CsRbH2 (cesium rubidium hydride) (R3m)
functional: DFT (PBEsol)
B0: 11 GPa

Mn3Zn2Al intermetallic (Cmmm)
functional: HSE06 hybrid DFT
calculated energy gap: 0.00 eV

CFO3RbSr (P-6m2), biaxially strained by +1% in the (10-10) plane
functional: HSE06 hybrid DFT
calculated energy gap: 5.91 eV

MgTa2Sn (P4/mmm)
functional: PET-MAD-S 1.6 (machine-learned potential)
lowest zone-center optical phonon frequency (negative if imaginary): 131.8 cm^-1

V2MoCr intermetallic (Fm-3m), uniaxially strained by -0.75% along [110]
functional: HISS
lowest zone-center optical phonon frequency (negative if imaginary): 222.4 cm^-1

Cs4AuCuAs2 (cesium gold copper arsenide) (C2/m)
functional: PBEsol+D3(BJ)
formation enthalpy: -0.45 eV atom⁻¹

Mg3PdZn2 intermetallic (P4/mmm)
functional: PET-MAD-S 1.6 (machine-learned potential)
cell volume per atom: 16.7 Å3/atom

YGaCO (P63mc)
functional: RPA@r2SCAN
formation enthalpy: -1.57 eV atom⁻¹